At the r2SCAN with HSE06 band edges level, a-HfO$_2$ with a crystalline MoC overlayer (remark: a learned potential made the glass; doubtful) shows a p-type SBH of 3.831 eV.